First-principles data

When trigonal Ga2CrS4 in P-3m1 (+0.75% biaxial strain in the (0001) plane) is calculated with r2SCAN, the mean density of states in a window of roughly ±0.2 eV centred on EF is 0.512 states/eV per atom, the DOS spin polarization near EF is 77.59 % and the highest spin moment of any atom is 3.651 μB.
We ran N12 on NbO in Pm-3m (+1% uniaxial strain along [111], other dimensions held) and found that its mean density of states in a window of roughly ±0.2 eV centred on EF is 0.383 states/eV per atom, its E_strain is 1.282 meV atom⁻¹ and its axial stress under uniaxial loading (tensile positive) is 4.095 GPa.